Computed values

At the RPA level, L21 Co₂TiSn (r2SCAN-optimized structure) shows an E_coh of 4.45 eV/atom.
At the B3LYP level, LiSrAl₃N₄ in #2 shows a calculated min. direct gap of 4.83 eV.
At the rVV10 level, Al2SiO4(OH)2 in Pnma shows an a of 9.067 Å, a b of 8.639 Å and a lattice parameter c of 4.714 Å.
According to rev-vdW-DF2, Ba2B6O9(OH)4 in P21 has a formation energy of -2.4 eV/atom.